Computed values

At the r2SCAN level, Cd<sub>3</sub>PBrI<sub>2</sub> in No. 6 (uniaxially strained by -0.75% along [010]) shows a lowest q = 0 optical phonon frequency ν<sub>opt</sub> (minus sign if imaginary) of 23.79 1/cm, a direction-averaged optical dielectric constant of 4.828 and an orientationally averaged refractive index in the long-wavelength limit of 2.197. According to HSE06, BeHg<sub>4</sub>Te<sub>5</sub> in No. 82 has a computed bandgap of 0.66 eV. At the HSE06 level, BaSrCa<sub>2</sub>Ni<sub>4</sub>Si<sub>4</sub> in No. 107 shows an atomic volume of 22.5 Å^3/atom. At the r2SCAN+D3(BJ) level, C<sub>2</sub>FNO in No. 2 (remark: without LO-TO splitting) shows a maximum zone-center phonon frequency (no LO-TO splitting) of 2318 1/cm. According to LDA, AlGa<sub>3</sub>P<sub>2</sub>Sb<sub>2</sub> in No. 5 ((100) biaxial strain, ε = -2%) has an E<sub>strain</sub> of 6.957 meV atom⁻¹ and a mean in-plane stress (negative in compression) of -2.437 GPa. At the HSE06 level, MnSnS<sub>4</sub> in No. 10 (remark: doubtful) shows a computed bandgap of 0.43 eV. At the r2SCAN level, SrPbSeO<sub>6</sub> in No. 149 shows an electron effective mass m* of 0.42 m0. At the rVV10 level, TiHf2S4Se2 in P-3m1 shows a C44 of 10.83 GPa and a Hill-averaged Poisson ratio of 0.242.